Task: estimate the LDA result for a neutral nickel-on-silicon antisite (Ni_{Si}) (site 2 of 2) in Ni1 P4 Si3 in I-42m, No. 121 (32-atom simulation cell) (remark: doubtful).
Answer: net spin moment of the cell 0.467 μB and largest spin moment on one atom 0.075 μB

Task: estimate the r2SCAN result for N substituting for O (next to 1 Pd) in Sr2PdO3 in Immm (1 in 15).
Answer: net spin moment of the cell 1 μB and largest spin moment on one atom 0.478 μB

Task: estimate the PBEsol+D3(BJ) result for a germanium substitutional on phosphorus (Ge_{P}) (site 3 of 3) in Al2 As3 Ga4 P3 in P3m1, No. 156 (site fraction 1/9) (remark: doubtful).
Answer: net spin moment of the cell 0.000 μB and largest spin moment on one atom 0.000 μB

Task: estimate the r2SCAN+rVV10 result for a neutral nitrogen vacancy defect (Vac_{N}) (site 1 of 2) in β-NaFeO2-type magnesium silicon nitride (32-atom simulation cell).
Answer: net spin moment of the cell 1 μB and largest spin moment on one atom 0.154 μB

Q: What does PBE give for an aluminum substitutional on magnesium (Al_{Mg}) in wurtzite magnesium telluride (site fraction 1/18) (remark: doubtful)?
A: The net spin moment of the cell is 0.500 μB and the largest spin moment on one atom is 0.082 μB.

Task: estimate the PBEsol result for a carbon substitutional on nitrogen (C_{N}) (next to 3 Al and 1 Sc) in Al2 N3 Sc1 in P63mc, No. 186 (4.17% C doping).
Answer: net spin moment of the cell 1 μB and largest spin moment on one atom 0.390 μB

Q: What does MS2 give for a neutral P vacancy (next to 3 Al and 1 Ga) in GaAlP2 in R3m (28-atom cell)?
A: The net spin moment of the cell is 1 μB and the largest spin moment on one atom is 0.166 μB.

Q: What does LDA give for a tellurium substitutional on iodine (Te_{I}) (8-fold site) in I2 Li4 Pb1 Se2 in P4/mmm, No. 123 (site fraction 1/8) (remark: doubtful)?
A: The net spin moment of the cell is 0.212 μB and the largest spin moment on one atom is 0.013 μB.